B6CaW2 (No. 71), aluminum at the boron position (AlB) (8-fold site), on 1 of 18 sublattice sites
functional: BEEF-vdW
density of states within about 0.4 eV of the Fermi energy: 0.301 states/eV per atom

Sc3AsS2 (Immm), neutral S interstitial, 30-atom cell
functional: r²SCAN
density of states within about 0.4 eV of the Fermi energy: 0.422 states/eV per atom

Ba2InPd4Sn3 (No. 115), neutral indium-on-palladium antisite defect (InPd) (site 3 of 3), 30-atom supercell
functional: HSE06
density of states within about 0.4 eV of the Fermi energy: 0.456 states/eV per atom

Y3Pt12Ga (P4/mmm)
functional: r2SCAN+D3(BJ)-ATM
density of states within about 0.4 eV of the Fermi energy: 0.600 states/eV per atom

Ga2PdRu (No. 225), neutral palladium-on-gallium antisite defect (PdGa), 32-atom supercell
functional: r2SCAN+SOC
density of states within about 0.4 eV of the Fermi energy: 0.357 states/eV per atom

AgAl3CuSc (No. 194)
functional: PBEsol
density of states within about 0.4 eV of the Fermi energy: 0.316 states/eV per atom

AlCa2Rh3Si4 (No. 115), neutral rhodium-on-calcium antisite defect (RhCa), 30-atom supercell
functional: WC
density of states within about 0.4 eV of the Fermi energy: 0.467 states/eV per atom

titanium trialuminide (TiAl3) (No. 139), platinum at the aluminum position (PtAl) (site 4 of 5), x_Pt = 8.33%
functional: r²SCAN
density of states within about 0.4 eV of the Fermi energy: 0.485 states/eV per atom